orthorhombic Bi2TeO5(100) covered by orthorhombic phosphorus(010) was studied in r2SCAN+rVV10, where its work of interfacial separation equals 0.332 J m⁻², its closest atomic contact across the interface equals 3.08 Å and its interface dipole potential step ΔV equals -0.0539 eV.
Within r2SCAN+rVV10, P6/mmm LaZn5(0001) on Fm-3m Cu(111) is found to have a work of interfacial separation of 2.95 J m⁻², a closest atomic contact across the interface of 2.32 Å and a contact potential difference (CPD) of -0.108 eV.
body-centered cubic tantalum(111) covered by face-centered cubic platinum(111), lattice match 3 was studied in r2SCAN+rVV10, where its work of interfacial separation equals 6.01 J m⁻², its closest atomic contact across the interface equals 2.54 Å and its contact potential difference (CPD) equals 1.83 eV.
orthorhombic disilicon dinitride oxide (110) covered by orthorhombic calcium titanate (100) was studied in r2SCAN+rVV10, where its work of interfacial separation equals 1.56 J m⁻², its closest atomic contact across the interface equals 1.67 Å and its interface dipole potential step ΔV equals -1.12 eV.
Within r2SCAN+rVV10, fcc nickel(100) covered by body-centered cubic lithium(100) is found to have a work of interfacial separation of 2.62 J m⁻², a closest atomic contact across the interface of 2.52 Å and a contact potential difference (CPD) of -1.97 eV.
B1 magnesium oxide (100) covered by cubic indium phosphide (100) was studied in r2SCAN+rVV10, where its work of interfacial separation equals 0.699 J m⁻², its closest atomic contact across the interface equals 2.27 Å and its interface dipole potential step ΔV equals 1.22 eV.
Within r2SCAN+rVV10, B1 lithium fluoride (100) covered by hexagonal carbon(0001) (remark: this method failed a lab check: work of separation) is found to have a work of interfacial separation of 0.297 J m⁻².
cubic yttrium oxide (110) covered by tetragonal copper aluminum disulfide (110) was studied in r2SCAN+rVV10, where its work of interfacial separation equals 1.77 J m⁻², its closest atomic contact across the interface equals 1.75 Å and its interface dipole potential step ΔV equals 3.41 eV.
Within r2SCAN+rVV10, P63/mmc Na3As(10-11) on P-3m1 CaZn2As2(10-11) is found to have a work of interfacial separation of 0.739 J m⁻², a closest atomic contact across the interface of 2.48 Å and an interface dipole potential step ΔV of -1.68 eV.
orthorhombic calcium titanate (100) covered by cubic zinc sulfide (110) was studied in r2SCAN+rVV10, where its work of interfacial separation equals 1.12 J m⁻², its closest atomic contact across the interface equals 2.01 Å and its interface dipole potential step ΔV equals 1.47 eV.
Within r2SCAN+rVV10, Pm-3m TlCl(110) on R-3c TeO3(01-12) is found to have a work of interfacial separation of 0.853 J m⁻², a closest atomic contact across the interface of 2.38 Å and an interface dipole potential step ΔV of -2.19 eV.
Within r2SCAN+rVV10, tetragonal tin dioxide (100) covered by antiferroelectric lead zirconate (100), lattice match 2 is found to have a work of interfacial separation of 0.799 J m⁻², a closest atomic contact across the interface of 2.00 Å and an interface dipole potential step ΔV of -1.21 eV.